Calculated properties

Calculations on a neutral O vacancy (site 1 of 4) in V3NiO8 (space group C2) (24-atom cell) with PBEsol yield a density of states within about 0.4 eV of the Fermi energy of 0.381 states/eV per atom, a spin polarization ratio near the Fermi energy of -80.05 %, a net spin magnetic moment per cell of 2.001 μ_B and a maximum local spin moment of 1.143 μ_B. Calculations on Mo1 Nb6 Sn1 (space group Pm3̄, No. 200) with v2-sregTM yield a density of states within about 0.4 eV of the Fermi energy of 0.748 states/eV per atom. Calculations on Lu substituting for Sn (10-fold site) in Pt2Sn3 (space group P63/mmc) (16.7% Lu) with r2SCAN+SOC yield a density of states within about 0.4 eV of the Fermi energy of 0.272 states/eV per atom. Calculations on a neutral tantalum-on-tungsten antisite defect (Ta_W) (site 4 of 6) in ordered Ta₀.₅Nb₀.₅W₇ (space group Cmmm, No. 65) (32 atoms per supercell) with HSE06 yield a density of states within about 0.4 eV of the Fermi energy of 0.296 states/eV per atom. Calculations on a neutral Al vacancy (next to 6 Al and 6 Nb) in Nb2MoAlC2 (space group P3m1) (48-atom cell) with vdW-DF2 yield a density of states within about 0.4 eV of the Fermi energy of 0.468 states/eV per atom. Calculations on a neutral interstitial nitrogen atom (Nᵢ) in In1 Ni3 Sn5 (space group P6/mmm, No. 191) (27 atoms per supercell) with SOGGA11 yield a density of states within about 0.4 eV of the Fermi energy of 0.531 states/eV per atom. With PBEsol, we obtain for a neutral Zr interstitial in Zr3Ge (space group P1) (32-atom cell) a density of states within about 0.4 eV of the Fermi energy of 0.923 states/eV per atom. Calculations on germanium replacing sulfur (Ge_S) in 2H-tantalum disulfide (on 1 of 16 sublattice sites) with rVV10 yield a density of states within about 0.4 eV of the Fermi energy of 0.631 states/eV per atom.